Computed values

Al2 Th1 in No. 191
functional: r2SCAN
density: 6.76 g/cm³
cohesive energy: 4.88 eV/atom
states at Fermi level: 0.15 per eV per atom
expt.: density 6.85 g/cm³ (AlB2 type, powder, X-ray density)